First-principles data

| Compound | Symmetry | Case | Method | Remark | E_rel (reference: R3m ordering, 29% unlike pairs) [meV atom⁻¹] |
|---|---|---|---|---|---|
| In4Ga3As7 | R3m | R3m order with 43% unlike pairs | PET-OMAD-S+D3(BJ) (machine-learned potential) | - | -0.064 |
| In4Ga3Sb7 | R3m | R3m order with 14% unlike pairs | SCAN | doubtful: it includes the strain energy of another functional's geometry | -0.676 |
| Mg3Zn4O7 | R3m | R3m order with 14% unlike pairs | rigid-ion Morse (force field) | - | 0.107 |
| Zn7S4Se3 | R3m | R3m order with 43% unlike pairs | PBEsol+U | doubtful: it includes the strain energy of another functional's geometry | 0.185 |